We ran DFT (PBEsol) on a (1 0 0)-oriented surface of potassium lanthanum hafnium oxide KLaHf2O6 [I-42m] (thickness t = 5.7 Å) and found that its electron affinity is 1.6 eV.